Simulation summary

At the HSE06@PBE level, GeSi3O8 (P3m1) shows a theoretical VBM–CBM gap of 6.53 eV.
According to B3LYP, Cd2TeS (Cm) has a theoretical VBM–CBM gap of 1.96 eV.
According to HSE06@PBE, Ba3SrMo4O16 (P1) has a theoretical VBM–CBM gap of 5.83 eV.
According to r2SCAN0, LiPb2LaTi4O12 (I4/mmm) has a theoretical VBM–CBM gap of 4.32 eV.